Computed values

r2SCAN+rVV10 gives AlMe2Cl adsorbed on Ru(0001), with a full layer of H in fcc hollows (coverage 0.99 per nm², intact) a shortest nonbonded Al···Ru distance between adsorbate Al and surface Ru of 3.58 Å and a largest-magnitude change in Al-Cl bond length on adsorption (signed) of 0.026 Å.